DFT results

With r2SCAN with HSE06 band edges, we obtain for a Eu atom occupying a Pr lattice site in NaPrO₂ (I4₁/amd) a N_unpaired (excluding 4f, q = +1) of 5, a N_unpaired (excluding 4f, q = 0) of 6 and a N_unpaired (excluding 4f, q = -1) of 7.
Calculations on the (11-22) surface of Sc2(HPO3)3 (P63/m) (ending in H (out of H2O2) over O, O (out of PO), HO (out of HPO), Sc2PO, O, P (out of HPO), P (out of PO), HO2 (out of H2O2) and 2 O, from the bulk band edges) with DFT (r2SCAN) yield an electron affinity of 2.02 eV.
Calculations on a (100) slab of sorensenite (Na₄Be₂SnSi₆O₁₈·2H₂O) (terminated by half a plane of Be over 2 O, from the bulk band edges) with hybrid DFT (HSE06) yield an electron affinity of 1.92 eV.
Calculations on a (001) slab of Fe₂As (P4/nmm) (terminated by FeAs over 2 Fe) with DFT (r2SCAN) yield an on-site magnetic moment μ of the outermost Fe atoms of 2.97 Bohr magnetons.
Calculations on an In atom occupying a Zn lattice site in Cs₃ZnH₅ (I4/mcm) with hybrid DFT (HSE06) (remark: further charges may be stable) yield a charge-state transition level (+1/−1) referenced to the VBM of 2.76 eV and a charge-state transition level (+1/−1) under the CBM of 0.94 eV.
Calculations on O vacancy in PKU-5 (Al4B6O15) (site 9b at 0.07 0.68 0.26, in the growth that favours it most) with r2SCAN with HSE06 band edges (remark: further charges may be stable) yield a defect formation energy at the valence band maximum (q = +2) of -4.18 eV, a defect formation energy at the valence band maximum (q = +1) of -0.85 eV, a defect formation energy at the valence band maximum (q = 0) of 2.56 eV, a defect formation energy at the valence band maximum (q = -1) of 9.57 eV and a defect formation energy at the valence band maximum (q = -2) of 16.52 eV.
Calculations on a (201̄) slab of Tc₂P₃ (C2/m) (terminated by half a plane of TcP over P and, on the other side, terminated by half a plane of TcP over TcP) with DFT (r2SCAN) yield an average surface energy of the two slab faces of 1.90 J/m^2 and an azimuthally averaged mean surface stress (tensile > 0) of 0.3 N/m.
With hybrid DFT (HSE06), we obtain for a native Ti interstitial in TiSn₉O₂₀ (C2/m) a charge-state transition level (+4/+3) referenced to the VBM of 2.32 eV and a charge-state transition level (+4/+3) under the CBM of 0.95 eV.
Calculations on a (104̄) slab of Sc₆Se₂S (P2₁/c) (terminated by Se over Sc) with DFT (r2SCAN) yield an E_vac − EF of 3.31 eV.
Calculations on dilute-limit Bi incorporation in V₂AlC MAX phase (P6₃/mmc) with DFT (r2SCAN) (remark: it replaces Al; with a chemical potential of -0.67 eV for the replaced atom) yield a heat of solution ΔH_sol from the pure element of 1.30 eV.
Calculations on an O vacancy defect in HfO₂ (Pca2₁) with hybrid DFT (HSE06) yield a net magnetic moment of the defect with charge +2 of 0 Bohr magnetons, a net magnetic moment of the defect with charge +1 of 1 Bohr magnetons, a net magnetic moment of the defect with charge 0 of 0 Bohr magnetons, a net magnetic moment of the defect with charge -1 of 1 Bohr magnetons and a net magnetic moment of the defect with charge -2 of 0 Bohr magnetons.
Calculations on Tb on Sr's site in Sr2BN2F (Pnma) (site 4c at 0.03 0.25 0.16, in the growth that favours it most) with r2SCAN with HSE06 band edges yield a defect formation energy at the valence band maximum (q = +1) of -2.03 eV.
With hybrid DFT (HSE06), we obtain for Cd on In's site next to Zn on In's site in zinc-blende InP (F-43m) (remark: the host may rearrange around Cd_In–Zn_In(0)) a binding energy Eb (energy released on pairing) for Fermi energy at the valence band edge of 0.22 eV and a binding energy Eb (energy released on pairing) for neutral pair from neutral constituents of 0.22 eV.
Calculations on Mo₃SeBr₇ (P3m1) with r2SCAN+U+rVV10 yield a nearest-neighbour Mo–Se distance of 2.59 angstrom and a nearest-neighbour Mo–Br distance of 2.63 angstrom.
With DFT (r2SCAN), we obtain for a (201) slab of CuO (P4₂/mmc) (terminated by O over Cu and, on the other side, terminated by Cu over O) an average surface energy of the two slab faces of 1.07 J/m^2 and an azimuthally averaged mean surface stress (tensile > 0) of 2.0 N/m.
Calculations on stannite-type Cu₂CoSiS₄ with DFT (r2SCAN) yield a magnetic moment of 0.00 Bohr magnetons per atom.
With DFT (r2SCAN), we obtain for a (001) slab of ThCo₂Sn₂ (P4/nmm) (terminated by half a plane of Sn over Co) a Sn surface-atom displacement along the outward normal, referenced to the slab center of -0.83 angstrom.
Calculations on a (0001) slab of Sc₂InSe (P6₃/mmc) (terminated by half a plane of Se over Sc) with DFT (r2SCAN) yield a Se surface-atom displacement along the outward normal, referenced to the slab center of -0.04 angstrom.
Calculations on the (110) surface of Ag2InGaTe4 (I-4) (ending in AgGaTe2 over Te, from the bulk band edges) with hybrid DFT (HSE06) yield an ionization potential of 5.46 eV.
With DFT (r2SCAN), we obtain for a (101̄) slab of monoclinic AgSCN (terminated by half a plane of Ag₂N₂ over C) an Ag surface-atom displacement along the outward normal, referenced to the slab center of -0.42 angstrom and a N surface-atom displacement along the outward normal, referenced to the slab center of -0.01 angstrom.
Calculations on a (010) slab of Pd₃B (Pnma) (terminated by Pd over PdB) with DFT (r2SCAN) yield a surface energy σ of 1.57 J/m^2.
Calculations on Cl on O's site in epsilon-Bi2O3 (Pccn) (site 8e at 0.13 0.06 0.83) with hybrid DFT (HSE06) yield a charge-state transition level (+1/0) referenced to the VBM of 2.74 eV, a donor ionization energy (+1/0) of 0.54 eV, an acceptor ionization energy (0/−1) of 2.81 eV and a charge-state transition level (0/−1) under the CBM of 0.46 eV.
With r2SCAN with HSE06 band edges, we obtain for a Sm atom occupying a Mg lattice site in Mg₃Nb₂O₈ (Cmce) (Wyckoff 8e, fractional coordinates (0.25, 0.13, 0.25), defect formation energy minimized over allowed chemical potentials) (remark: further charges may be stable) a defect formation energy at mid-gap of 1.28 eV.
With r2SCAN with HSE06 band edges, we obtain for Mg on In's site in corundum-type In2O3 (R-3c) (remark: further charges may be stable) a number of unpaired electrons in the 0 charge state of 1 and a number of unpaired electrons in the -1 charge state of 0.00.